Formula; Space group; Case; Method; Remark; Result
bixbyite In2O3; -; substitutional scandium impurity at the indium site, lowest-energy configuration for each charge state; DD-r2SCAN; not checked against measurements; "relaxation volume (charge +1, Fermi level at the valence band top) 0.0 Å³; relaxation volume (charge +1, Fermi level at the conduction band bottom) 5.7 Å³"
4H-SiC; -; substitutional oxygen impurity at the carbon site, lowest-energy configuration for each charge state; DFT-HSE06; not checked against measurements; "relaxation volume (charge +1, Fermi level at the valence band top) 1.2 Å³; relaxation volume (charge +1, Fermi level at the conduction band bottom) 1.6 Å³; slope of the formation energy with tensile biaxial strain in the (001) plane (charge +1, Fermi level at the valence band top) -108 meV/%; slope of the formation energy with tensile strain under uniaxial stress along [100] (charge +1, Fermi level at the valence band top, minimum over orientations) -76 meV/%; slope of the formation energy with tensile strain under uniaxial stress along [100] (charge +1, Fermi level at the valence band top, maximum over orientations) 23 meV/%"
baddeleyite (ZrO2); -; interstitial silver, in the lowest-lying minimum on its diffusion path; DFT-r2SCAN; "a rival form or path lies close; not checked against measurements"; "relaxation volume (charge +1, Fermi level at the valence band top) 11.8 Å³; relaxation volume (charge +1, Fermi level at the conduction band bottom) 11.9 Å³"
ferroelectric orthorhombic HfO2; -; substitutional tantalum impurity at the hafnium site, lowest-energy configuration for each charge state; DFT-r2SCAN; not checked against measurements; relaxation volume (charge 0) -1.7 Å³
Al2Ti; Cmmm; Cl on Al's site, the 2b Al site, with the a axis shorter than b; DFT-r2SCAN; -; "relaxation volume (216-site supercell) 4.7 Å³; distance from the defect atom to the nearest Ti atom 2.64 Å; displacement of the Cl defect atom from the center of its site 0.40 Å"
wurtzite AlN; P63mc; Pt on Al's site, in its lowest form at each charge; DFT-r2SCAN; not checked against measurements; "relaxation volume (charge 0) 7.9 Å³; slope of the formation energy with tensile biaxial strain in the (001) plane (charge 0) -122 meV/%; slope of the formation energy with tensile strain under uniaxial stress along [100] (charge 0) -44 meV/%"
wurtzite ZnO; P6_3mc; substitutional phosphorus impurity at the oxygen site, lowest-energy configuration for each charge state; DFT-r2SCAN; not checked against measurements; "relaxation volume (charge -1, Fermi level at the valence band top) 12.6 Å³; relaxation volume (charge -1, Fermi level at the conduction band bottom) 10.9 Å³; slope of the formation energy with tensile biaxial strain in the (001) plane (charge -1, Fermi level at the valence band top) -105 meV/%; slope of the formation energy with tensile strain under uniaxial stress along [100] (charge -1, Fermi level at the valence band top) -28 meV/%"
alpha-quartz SiO2; P3221; Fe on Si's site, in its lowest form at each charge; DD-r2SCAN; not checked against measurements; "relaxation volume (charge -1, Fermi level at the valence band top) 14.9 Å³; relaxation volume (charge -1, Fermi level at the conduction band bottom) -5.8 Å³"